Computed values

silicon-XII by GFN1-xTB (tight binding) => shear sound speed (polycrystalline) 4.360 km s⁻¹, Debye temperature ΘD from the average sound velocity 531.5 K [experimental value: Si (cubic, Fd-3m): transverse speed of sound = 5.344 km/s (0 K); Si (diamond type, Fd-3m): Debye temperature = 625 K]
ordered AlAs₀.₅Sb₀.₅ [P4̄m2] by WC => shear sound speed (polycrystalline) 2.885 km s⁻¹, Debye temperature ΘD from the average sound velocity 323.2 K
magnesium tungstate [Cmcm] by PBEsol => shear sound speed (polycrystalline) 2.691 km s⁻¹, Debye temperature ΘD from the average sound velocity 374.9 K
hafnium monosilicide [Cmmm], on the lattice of TiSi by r2SCAN => shear sound speed (polycrystalline) 2.913 km s⁻¹, Debye temperature ΘD from the average sound velocity 399.1 K
ordered Cd₀.₇₅Mg₀.₂₅S₀.₅Se₀.₅ [Cmm2] by PBEsol => shear sound speed (polycrystalline) 1.858 km s⁻¹, Debye temperature ΘD from the average sound velocity 210.7 K
CdO₆TaV [P1̄], P-1 order with 67% unlike pairs by PET-MAD-S 1.6+D3(BJ) (machine-learned potential) => shear sound speed (polycrystalline) 2.790 km s⁻¹, Debye temperature ΘD from the average sound velocity 401.2 K
N₃Ti₂Zr [C2/c] by PET-OMat-S (machine-learned potential) => shear sound speed (polycrystalline) 4.670 km s⁻¹, Debye temperature ΘD from the average sound velocity 706.0 K
ordered InP₀.₅As₀.₅ [R3m] by PBE => shear sound speed (polycrystalline) 2.367 km s⁻¹, Debye temperature ΘD from the average sound velocity 258.5 K
hexagonal close-packed aluminum, started as hcp by PBE+D3(BJ)-ATM => shear sound speed (polycrystalline) 2.995 km s⁻¹, Debye temperature ΘD from the average sound velocity 398.7 K [experimental value: Al (fcc, Fm-3m): Debye temperature = 420 K (approximate); Al (phase not stated): transverse speed of sound = 3040 m/s (polycrystal, 293 K, isotropic, unbounded solid)]
GaTh [Cmcm], on the lattice of ThAl by r2SCAN => shear sound speed (polycrystalline) 2.159 km s⁻¹, Debye temperature ΘD from the average sound velocity 237.8 K
WMo [Cmmm] by r2SCAN => shear sound speed (polycrystalline) 3.097 km s⁻¹, Debye temperature ΘD from the average sound velocity 411.1 K
CLiNi₃ [Pm3̄m] by PBE => shear sound speed (polycrystalline) 2.883 km s⁻¹, Debye temperature ΘD from the average sound velocity 439.7 K